Computed values

Crystal; Space group; Case; Functional; Remark; Result
tetragonal INTh; P4/nmm; -; vdW-DF3-opt2; -; "density ρ 8.03 g/cm³; E_compound − E_competing phases -340 meV per atom"
tetragonal ordered Ca13Te0.5S13.5; I4/mmm; -; r2SCAN meta-GGA; -; "density ρ 2.68 g/cm³; E_compound − E_competing phases 40 meV per atom; cohesion energy 4.85 eV/atom"
rhombohedral F6GaRh; R-3; -; r2SCAN meta-GGA; -; "density ρ 5.13 g/cm³; E_compound − E_competing phases 25 meV per atom; cohesion energy 4.03 eV/atom"
monoclinic InP2S6Sc; P2_1; -; HSE06+D3; -; computed band gap 1.5 eV
AuCu3-type In3Y (100); Pm-3m; -; DFT (PBE); -; specific surface energy 0.8 J/m^2
hydrogen at 275 °C in copper with 1000 ppm added titanium; -; -; PBE with harmonic transition-state theory and trapping; -; log10 of the permeability in mol m⁻¹ s⁻¹ Pa^(−1/2) -14.27
Cu6GaAl; Fm-3m; (111) surface; r2SCAN meta-GGA; on the Cu3Al side of (111), nearest to Cu; "r2SCAN E_act for surface dissociation of H2 (gas-phase initial state) 0.61 eV; transition-state (TS) energy for H2 splitting at the r2SCAN level 0.61 eV"
cubic ScW2; Fd-3m; -; r2SCAN meta-GGA; -; "density ρ 12.42 g/cm³; E_compound − E_competing phases 86 meV per atom; cohesion energy 6.57 eV/atom; total DOS at the Fermi energy 1.03 per eV per atom"
SnSi2O6; C2; -; r2SCAN meta-GGA; -; magnetic moment 0.0 μB per atom
cubic Na3SbSe4; -; H_i center; r²SCAN+rVV10, against HSE06's band edges; -; "donor ionization energy 0.76 eV; deepest defect transition level, from the nearer of the VBM and CBM 0.76 eV"
rhombohedral In6Rh3Sn; R-3m; -; r2SCAN meta-GGA; -; magnetic moment 0.0 μB per atom
W4TcP5; Cm; -; DFT (PBEsol); -; ΔEf -0.5 eV/atom